Computed values

Compound, Space group, Case, Method, Remark, Result
Cu2MgO3, Pmmn, evaluated at temperature T = 300 K, r2SCAN, -, frequency below which heat is carried (50%) 64 cm-1; frequency below which heat is carried (90%) 225 cm-1
Nb2Ru3Si2, R3m, -, r2SCAN, -, largest longitudinal e 0.77 C/m²; largest longitudinal d 3.2 pC/N; largest shear d 5.0 pC/N; size of hydrostatic d 0.8 pC/N; largest longitudinal g 7.3 mV m/N; largest thickness coupling k2 0.4 %
Li4NpO5, I4/m, -, r2SCAN, -, formation energy -2.6 eV per atom
SrLaIrO6, P-31c, -, r2SCAN, has imaginary modes; without LO-TO splitting, highest zone-center phonon frequency 729 cm⁻¹
Cu2ZnSiTe3S, Cm, p-type carriers, HSE06 + spin-orbit coupling, -, "highest power factor over relaxation time (with a coefficient of at least 100 microvolt per K, 300 K) 4.1 ×10¹⁰ W/(m K² s); highest power factor over relaxation time (with a coefficient of at least 100 microvolt per K, 600 K) 37 ×10¹⁰ W/(m K² s)"
CuSn(NH3)2(OH)6, P-1, -, HSE06, -, electronic permittivity 2.80; refractive index 1.67; birefringence 0.070; reflectance below the gap 0.064; electronic polarisability 14.9 Å³ per formula unit
NbO2, C2/m, holes, HSE06 + spin-orbit coupling, -, Seebeck coefficient at 600 K (doping 1e+18 per cm³) -118 μV/K; Seebeck coefficient at 600 K (doping 1e+19 per cm³) -5 μV/K; Seebeck coefficient at 600 K (doping 1e+20 per cm³) 306 μV/K; Seebeck coefficient at 600 K (doping 1e+21 per cm³) 158 μV/K
BaCu2Se2, I4/mmm, p-type carriers, r²SCAN + spin-orbit coupling, "The undoped crystal's own electrons and holes change the coefficient by 10 μV/K or more up to 10¹⁸ per cm³ at 600 K and up to 10¹⁹ at 900 K, and the second set's often at heavier doping and lower temperature too. Those values, of which some even have their sign reversed, hang on the gap, and on giving electrons and holes the same relaxation time. r2SCAN usually makes a gap too narrow. HSE06 gives these bands a gap of 1.16 eV", Seebeck coefficient at 600 K (doping 1e+18 per cm³) 491 μV/K; Seebeck coefficient at 600 K (doping 1e+19 per cm³) 535 μV/K; Seebeck coefficient at 600 K (doping 1e+20 per cm³) 345 μV/K; Seebeck coefficient at 600 K (doping 1e+21 per cm³) 176 μV/K
AuSiAs, C2, -, r2SCAN, signs depend on the cell's orientation, piezoelectric stress coefficient (e34) 0.28 C/m²; piezoelectric stress coefficient (e36) -0.29 C/m²
NiRuSe4, P21/c, -, r2SCAN, -, percent change of axes for 1 percent of volume (a) 0.36; percent change of axes for 1 percent of volume (b) 0.32; percent change of axes for 1 percent of volume (c) 0.32
Sr4Al6WO16, I-43m, -, r2SCAN, has imaginary modes, electronic permittivity 2.61; refractive index 1.61; birefringence 0.000; reflectance below the gap 0.055; electronic polarisability 36.0 Å³ per formula unit; highest polar longitudinal frequency 968 cm-1
germanium-III, -, p-type carriers, r²SCAN + spin-orbit coupling, "The undoped crystal's own electrons and holes change the coefficient by 10 μV/K or more up to 10¹⁸ per cm³ at 600 K and up to 10¹⁹ at 900 K, and the second set's often at heavier doping and lower temperature too. Those values hang on the gap, and on giving electrons and holes the same relaxation time. r2SCAN usually makes a gap too narrow. HSE06 gives these bands a gap of 0.93 eV", highest power factor over relaxation time (300 K) 21 ×10¹⁰ W/(m K² s); highest power factor over relaxation time (600 K) 56 ×10¹⁰ W/(m K² s); highest power factor over relaxation time (900 K) 86 ×10¹⁰ W/(m K² s)
Ca2TiVO6, P21/c, -, r²SCAN+U, -, energy above hull 7 meV/atom; density 4.16 g/cm³
CoCrTeO6, P-31c, -, r²SCAN+U, has imaginary modes, most imaginary phonon frequency -217 cm-1
rock-salt potassium iodide, -, electrons in the conduction band, HSE06 + spin-orbit coupling, -, Seebeck coefficient at 900 K (doping 1e+18 per cm³) -495 μV/K; Seebeck coefficient at 900 K (doping 1e+19 per cm³) -299 μV/K; Seebeck coefficient at 900 K (doping 1e+20 per cm³) -126 μV/K
AgInTeSe, I212121, electrons, HSE06 + spin-orbit coupling, -, highest power factor over relaxation time (300 K) 1.1 ×10¹⁰ W/(m K² s); highest power factor over relaxation time (600 K) 3.1 ×10¹⁰ W/(m K² s); highest power factor over relaxation time (900 K) 5.7 ×10¹⁰ W/(m K² s)
mullite-type Bi2Fe4O9, -, -, r²SCAN+U, -, formation energy -1.6 eV per atom
Ba2Zn7F18, P-1, evaluated at temperature T = 300 K, r2SCAN, -, lattice thermal conductivity (a) 1.8 W/(m K); lattice thermal conductivity (b) 1.9 W/(m K); lattice thermal conductivity (c) 1.8 W/(m K)
Li2Cr2O7·2H2O, C2/c, -, r2SCAN, -, highest polar longitudinal frequency 3572 cm-1
BaSn2O3, C2/c, -, r2SCAN, -, calculated least direct gap with spin-orbit coupling 1.79 eV
Cu2BeSiS4, I-42m, evaluated at temperature T = 600 K, r2SCAN, -, frequency below which heat is carried in 100 nm grains (50%) 70 cm-1; frequency below which heat is carried in 100 nm grains (90%) 181 cm-1
FeCr2SeS3, Cm, evaluated at temperature T = 600 K, r2SCAN, -, frequency below which heat is carried (50%) 60 cm-1; frequency below which heat is carried (90%) 158 cm-1
Ga2(SO4)(TeO3)(OH)2, P2_1/m, -, r²SCAN+rVV10, has imaginary modes; without LO-TO splitting, highest zone-center phonon frequency 3689 cm⁻¹
Sr2CaAs2, Ibam, at 300 K, r²SCAN+rVV10, -, median free path (heat carriers) 5.5 nm; median speed (heat carriers) 1.9 km/s; median lifetime (heat carriers) 3.3 ps